compound	space group	theory	remark	ΔE_f [eV/atom]
Gd₃NiAl₃Ge₂	P6̄2m	DFT (PBEsol)	-	-0.77
FePb₂C₆N₆	P3̄	r²SCAN+rVV10	-	0.14
MgGe₆	Cmcm	DFT (r2SCAN)	-	0.19
TiCu₂Zn	P4/mmm	DFT (PBEsol)	-	-0.10
C₂₂H₂₅Br₂NO₂S₂Sn	P1̄	HSE06+D3(BJ)	-	-0.09
KNaLiAu₃P₂	R3m	DFT (r2SCAN)	-	-0.50
ordered Ga₀.₆₂₅Al₀.₃₇₅Se₀.₈₇₅S₀.₁₂₅	P3m1	PET-OMat-S+D3(BJ) (machine-learned potential)	-	-0.61
Ir₂BC₃	Fmm2	DFT-LDA	doubtful: it includes the strain energy of another functional's geometry	0.33